{"formula": "LaGa2", "sg": "#65", "case": "Y substituting for La, doped with 25% yttrium and biaxially strained by -2.4% in the (11-20) plane", "xc": "DFT (PBEsol)", "density of electronic states g(E) within roughly 0.4 eV on either side of the Fermi level [states/eV per atom]": 0.554}
{"formula": "CaNi4Ga8", "sg": "#12", "xc": "DFT-LDA", "density of electronic states g(E) within roughly 0.4 eV on either side of the Fermi level [states/eV per atom]": 0.370}
{"formula": "Zr2AuZn", "sg": "#123", "xc": "r2SCAN meta-GGA", "density of electronic states g(E) within roughly 0.4 eV on either side of the Fermi level [states/eV per atom]": 0.905}
{"formula": "Ta2Ni3Zn", "sg": "#194", "xc": "AM05", "density of electronic states g(E) within roughly 0.4 eV on either side of the Fermi level [states/eV per atom]": 1.064}
{"formula": "Sr2AgGa4Ge3", "sg": "#21", "case": "Si substituting for Ga (site 2 of 3), substitution level 1/12", "xc": "DFT-LDA", "density of electronic states g(E) within roughly 0.4 eV on either side of the Fermi level [states/eV per atom]": 0.335}
{"formula": "Ti5Mo3", "sg": "Pmm2", "case": "neutral B interstitial, 32-atom cell", "xc": "DFT-LDA", "density of electronic states g(E) within roughly 0.4 eV on either side of the Fermi level [states/eV per atom]": 1.331}
{"formula": "RbFe2Te3", "sg": "C2221", "case": "Mn substituting for Fe, 1 in 8", "xc": "DFT (PBEsol)", "density of electronic states g(E) within roughly 0.4 eV on either side of the Fermi level [states/eV per atom]": 0.666, "spin polarisation of the electronic states near the Fermi level [%]": 6.58, "net magnetic moment of the simulation cell (spin only) [Bohr magnetons]": 0.186, "maximum local spin moment [Bohr magnetons]": 3.088}
{"formula": "BaMnGa2Ge", "sg": "#10", "case": "Cd substituting for Ga, substitution level 1/12", "xc": "r2SCAN+SOC", "density of electronic states g(E) within roughly 0.4 eV on either side of the Fermi level [states/eV per atom]": 0.370}
{"formula": "W", "sg": "Im-3m", "xc": "revTPSS", "density of electronic states g(E) within roughly 0.4 eV on either side of the Fermi level [states/eV per atom]": 0.517}
{"formula": "In4NAs2Sb", "sg": "#160", "case": "neutral In antisite on the As site (site 1 of 2), 32-site supercell", "xc": "DFT (PBEsol)", "density of electronic states g(E) within roughly 0.4 eV on either side of the Fermi level [states/eV per atom]": 0.187}
{"formula": "Hf3VC4", "sg": "#221", "case": "Ti substituting for Hf, substitution level 1/12", "xc": "DFT (PBEsol)", "density of electronic states g(E) within roughly 0.4 eV on either side of the Fermi level [states/eV per atom]": 0.350}
{"formula": "Ti5Te4", "sg": "I4/m", "case": "neutral Te vacancy, 27-atom cell", "xc": "revTPSS", "density of electronic states g(E) within roughly 0.4 eV on either side of the Fermi level [states/eV per atom]": 0.999}
{"formula": "TiV2Sn", "sg": "#131", "case": "neutral vanadium antisite on the Ti site, 32-site supercell", "xc": "HSE06 hybrid DFT", "density of electronic states g(E) within roughly 0.4 eV on either side of the Fermi level [states/eV per atom]": 0.862}
{"formula": "ScCoZn", "sg": "#157", "case": "neutral Co antisite on the Zn site, 27-site supercell", "xc": "HISS", "density of electronic states g(E) within roughly 0.4 eV on either side of the Fermi level [states/eV per atom]": 0.388, "spin polarisation of the electronic states near the Fermi level [%]": 6.41, "net magnetic moment of the simulation cell (spin only) [Bohr magnetons]": 11.67, "maximum local spin moment [Bohr magnetons]": 1.862}
{"formula": "PtAs", "sg": "P-3m1", "case": "Cu substituting for Pt, 1 in 18", "xc": "HSE06 hybrid DFT", "density of electronic states g(E) within roughly 0.4 eV on either side of the Fermi level [states/eV per atom]": 0.323}
{"formula": "Cu7Ge", "sg": "#225", "xc": "LDA (VWN)", "remark": "doubtful", "density of electronic states g(E) within roughly 0.4 eV on either side of the Fermi level [states/eV per atom]": 0.312}
{"formula": "ZrCo3Si2", "sg": "#12", "xc": "DFT (PBEsol)", "density of electronic states g(E) within roughly 0.4 eV on either side of the Fermi level [states/eV per atom]": 0.724}
{"formula": "Mo3Co3Al2", "sg": "#155", "case": "Zn substituting for Al, substitution level 1/8", "xc": "DFT (PBEsol)", "density of electronic states g(E) within roughly 0.4 eV on either side of the Fermi level [states/eV per atom]": 0.880}
{"formula": "ZrRhGa", "sg": "#189", "case": "Sc substituting for Zr, with 16.7% scandium", "xc": "r2SCAN+SOC", "remark": "doubtful: the cell's symmetry or starting geometry may have kept it from a lower structure", "density of electronic states g(E) within roughly 0.4 eV on either side of the Fermi level [states/eV per atom]": 0.583}
{"formula": "Sr3Ti2RuO9", "sg": "#164", "case": "Ba substituting for Sr (site 2 of 2), substitution level 1/6", "xc": "r2SCAN+rVV10", "density of electronic states g(E) within roughly 0.4 eV on either side of the Fermi level [states/eV per atom]": 0.153, "spin polarisation of the electronic states near the Fermi level [%]": -97.99, "net magnetic moment of the simulation cell (spin only) [Bohr magnetons]": 4, "maximum local spin moment [Bohr magnetons]": 1.276}
{"formula": "Ba2Ti6O13", "sg": "#12", "xc": "r2SCAN+SOC", "density of electronic states g(E) within roughly 0.4 eV on either side of the Fermi level [states/eV per atom]": 0.303}
{"formula": "In3GaN2As2", "sg": "Amm2", "case": "neutral In vacancy (site 1 of 2), 32-atom cell", "xc": "DFT (PBEsol)", "density of electronic states g(E) within roughly 0.4 eV on either side of the Fermi level [states/eV per atom]": 0.237}
{"formula": "Ca2Pd3AgAs4", "sg": "#115", "xc": "mTASK", "density of electronic states g(E) within roughly 0.4 eV on either side of the Fermi level [states/eV per atom]": 0.307}
{"formula": "Y2CuNi3Ge4", "sg": "#115", "case": "neutral Ge monovacancy (site 1 of 3), 30-site supercell", "xc": "r2SCAN meta-GGA", "density of electronic states g(E) within roughly 0.4 eV on either side of the Fermi level [states/eV per atom]": 0.489}